When LiEuAlF6 in F-43m is calculated with r2SCAN+rVV10, the calculated least direct gap is 2.02 eV.